compound & symmetry & system & functional & DOS within ~0.4 eV of E_F [states/eV per atom] \\
\hline
Zr5TaSb2 & C2/c & neutral Ta-on-Zr antisite (6-fold site), 32-atom cell & r2SCAN & 0.778 \\